Calculated properties

Zr3Te [P4/mmm] by GGA-PBEsol => ρλ product along [001] 8.657 10⁻¹⁶ Ω m²
Au5Se [P-62m] by r²SCAN => ρλ product along [001] 14.90 10⁻¹⁶ Ω m²
HfNi2Si2 [I4/mmm] by GGA-PBEsol => ρλ product along [001] 7.138 10⁻¹⁶ Ω m²
Zr2Ru3In [P4/mmm], at the lattice parameters of Ta2Ru3In by GGA-PBEsol => ρλ product along [001] 13.52 10⁻¹⁶ Ω m²
MgNi2B2 [I4/mmm] by r²SCAN => ρλ product along [001] 7.387 10⁻¹⁶ Ω m²
SrCu3Si2 [P6/mmm] by r²SCAN => ρλ product along [001] 9.846 10⁻¹⁶ Ω m²
LaNi3Si [P4mm], at the lattice parameters of LaPd3Si by GGA-PBEsol => ρλ product along [001] 12.03 10⁻¹⁶ Ω m²
ZnIn2 [I4/mcm] by GGA-PBEsol => ρλ product along [001] 8.224 10⁻¹⁶ Ω m²
V2AlC [R-3m], at the lattice parameters of Ti2AlC by GGA-PBEsol => ρλ product along [001] 10.09 10⁻¹⁶ Ω m²
BaAg5 [P6/mmm] by GGA-PBEsol => ρλ product along [001] 9.074 10⁻¹⁶ Ω m²
RuCoNiAl3 [P4mm], (001) in-plane biaxial strain of +2% by GGA-PBEsol (remark: doubtful) => ρλ product along [001] 27.10 10⁻¹⁶ Ω m²
Ag5Al [P-62m] by GGA-PBEsol => ρλ product along [001] 8.674 10⁻¹⁶ Ω m²
Ca4GeAs [P4/mmm], on the lattice of Ca4SnAs by GGA-PBEsol => ρλ product along [001] 26.23 10⁻¹⁶ Ω m²
Ti2Ge [I4/mmm] by GGA-PBEsol => ρλ product along [001] 13.79 10⁻¹⁶ Ω m², structural energy difference relative to the P-62m form 27.41 meV atom⁻¹
Ag5In [P-6m2] by GGA-PBEsol => ρλ product along [001] 11.68 10⁻¹⁶ Ω m²
YGaSi2 [P4/mmm] by r²SCAN => ρλ product along [001] 9.336 10⁻¹⁶ Ω m²
Ba2SrInC [P4/mmm] by r²SCAN => ρλ product along [001] 12.27 10⁻¹⁶ Ω m²
BaGeN [R-3m] by GGA-PBEsol => ρλ product along [001] 18.38 10⁻¹⁶ Ω m²
Mg2LaInSi [I4mm] by r²SCAN => ρλ product along [001] 12.55 10⁻¹⁶ Ω m²
SrZn2GaSi [I4mm] by r²SCAN => ρλ product along [001] 29.43 10⁻¹⁶ Ω m²
PtCu5 [P4/mmm] by r²SCAN => ρλ product along [001] 9.775 10⁻¹⁶ Ω m²
SrPdCd4 [P-6m2], at the lattice parameters of SrPdAg4 by GGA-PBEsol => ρλ product along [001] 8.731 10⁻¹⁶ Ω m²
Hf2Mo [P4/mmm] by r²SCAN => ρλ product along [001] 16.71 10⁻¹⁶ Ω m²
Mg3IrAu2 [P4/mmm] by r²SCAN => ρλ product along [001] 11.17 10⁻¹⁶ Ω m²